DFT results

## CdHgSTe in R3m, Sb_Te, 1 out of 7
DFT-PBEsol results
a-axis lattice constant: 4.336 angstrom
unit cell dimension c: 21.68 angstrom
mean dopant-site bond length (CN = 4): 2.717 angstrom
relative variation of the volume per atom: -0.371 %

## BaMn2P2, (101) film, ≈7-Å-thick layer
WC results
vacuum work function: 3.97 eV

## cubic dimagnesium silicide, (111) surface plane, 14.6 Å thick film
DFT-PBEsol results
mean nearest-neighbor separation: 2.710 angstrom
film thickness t from the outermost nuclear positions: 12.41 angstrom
smallest interatomic separation: 2.668 angstrom

## SeSiZn3 in P3m1
r2SCAN+D3(BJ) results
DOS within ~0.2 eV of EF: 0.148 states/eV per atom

## CsCl-type AlIr, (110) surface plane, 8.5 Å thick film
DFT-PBEsol results
E_surf: 2.16 J m⁻²

## CSi3 in P-4m2
DFT-PBEsol results
a-axis lattice constant: 3.411 angstrom
unit cell dimension c: 5.011 angstrom

## CsCaH3 (caesium calcium hydride) in R-3m, neutral V_H, 45-atom supercell, -1% in-plane biaxial strain, (111)-oriented in the ordered crystal's frame, pure-element reservoirs
MACE-MPA-0 (machine-learned potential) results
ΔEf: 0.59 eV

## HfPtS2Se2 in Pm, sheet, 2L
r2SCAN+D3(BJ) results
energy of cleavage: 0.40 J m⁻²

## CoPt3Si4 in Cm
DFT-r2SCAN results
average distance between Co and its 10 nearest neighbours: 2.549 angstrom

## CGeSi2 in Pmm2, Ga_Si (next to 2 Ge and 2 Si), 1 out of 16
DFT-PBEsol results
substitutional energy: -0.31 eV

## hexagonal diplatinum silicide, (10-10) surface plane, 11.2 Å thick film
PET-OMAD-S (machine-learned potential) results
E_surf: 1.74 J m⁻²

## CN3Zr4 in R-3m
DFT-PBE results
DOS within ~0.4 eV of EF: 0.304 states/eV per atom

## OS3Zn4 in Pm-3m
DFT-r2SCAN results
remark: doubtful
DOS within ~0.4 eV of EF: 0.057 states/eV per atom

## BaO4Sr in Pmn2_1, (100) surface plane, 10.1 Å thick film
DFT-PBEsol results
ionization potential (IP): 3.39 eV

## CaSiO3 (monocalcium silicate) in R-3c
PBE0@PBE results
theoretical E_gap: 6.11 eV

## wurtzite GaSb in P63mc, (11-20) surface, 8.8 Å film
DFT-PBE results
E_surf: 0.38 J m⁻²

## rutile-type palladium difluoride, (001) surface plane, 6.9 Å thick film
DFT-PBEsol results
E_surf: 0.61 J m⁻²

## O4SiSn in Cmmm
PBE+D3(BJ) results
theoretical min. direct gap: 1.617 eV

## Ni2AlBi in Pmn21
DFT-PBE results
DOS within ~0.2 eV of EF: 0.544 states/eV per atom

## BaSe2 (barium diselenide) in C2/c, (010) surface plane, 4.8 Å thick film
HSE06@PBE results
theoretical min. direct gap: 2.365 eV

## GaInSSe in R3m, sheet, 3L
r2SCAN+D4 results
remark: doubtful
ionization potential (IP): 5.82 eV

## AgCuLa in P-6m2, (11-20) surface plane, 9.2 Å thick film
DFT-PBE results
mean nearest-neighbor separation: 2.797 angstrom
film thickness t from the outermost nuclear positions: 7.060 angstrom
smallest interatomic separation: 2.618 angstrom

## Ag3Sb in Pmmn, (100) surface, 9.6 Å film
DFT-PBEsol results
E_surf: 0.65 J m⁻²

## NbSe2Te2W in P3m1, As_Se (next to 3 Nb), 1 out of 8
PBE+D3(BJ) results
a-axis lattice constant: 3.446 angstrom
unit cell dimension c: 13.22 angstrom
mean dopant-site bond length (CN = 3): 2.546 angstrom
relative variation of the volume per atom: -0.161 %

## MgAl2S4 in Pnma, neutral Mg vacancy, 28-atom cell
optB88-vdW results
remark: doubtful: the moment doesn't fit the electron count, so bands are partly filled on this k-mesh
total spin moment ms of the cell: 1.217 μB
highest spin moment of any atom: 0.303 μB

## BiS3Sb in C2/m, sheet, 1 ML
PBE+D3(BJ) results
formation energy per atom: -0.36 eV atom⁻¹

## AlGaPSb in R3m, (11-20) surface plane, 8.2 Å thick film
DFT-PBEsol results
electron affinity: 4.21 eV

## β-PbO in Pbcm, sheet, 1 layer
DFT-r2SCAN results
remark: doubtful: it includes the strain energy of another functional's geometry
formation energy per atom: -1.30 eV atom⁻¹

## Al4P3Sb in R3m
DFT-PBEsol results
DOS within ~0.4 eV of EF: 0.059 states/eV per atom

## α-cristobalite silicon dioxide in P4_12_12, (001) surface plane, 7.0 Å thick film
DFT-HSE06 results
theoretical E_gap: 5.32 eV
measured: bulk SiO2 (phase not stated): band gap = 9.0 eV (indirect)

## HfSSe in P2_1/m
PBE+D3(BJ) results
avg. interlayer spacing: 5.956 angstrom

## C3N3Ta2W4 in Cm
DFT-r2SCAN results
volume per atom: 10.6 Å3/atom